Crystal  Symmetry  Functional  Largest persistent d-electron local moment in the paramagnet [μB]  Maximum short-time (τ = 0) d-shell moment [μB]
Y2Co5Ni5  Pmmm  PBEsol+DMFT  0.796  1.609
Ti2Ir2Co2ZnAl  P-4m2  PBEsol+DMFT  0.451  1.567